[PBE0@PBE] GeSi3O8 [P3, No. 143]: calculated lowest direct band-gap energy E_dir = 7.465 eV
[HSE] SiGe [Cm], +2% biaxial strain in the (001) plane: calculated lowest direct band-gap energy E_dir = 1.014 eV